DFT results

r2SCAN+rVV10 run on a-Si3N4 with 4.3 NH2/nm² and 4.3 NH/nm², reaction Ru(tmm)(CO)3 → Ru(tmm)(CO)2* + CO (Ru(tmm)(CO)3 = tricarbonyl(trimethylenemethane)ruthenium), 1.16 nm² cell (remark: one patch of a glass that a learned potential made; the slab has a lower form) finished: Ru-N distance at the transition state (a bond that the reaction forms) = 2.79 Å, Ru-C distance at the transition state (a bond that the reaction breaks) = 2.59 Å, lower bound on the transition state's imaginary frequency = 131 cm-1, zero-point correction to the transition-state energy (relative to the separated reactants) = -0.03 eV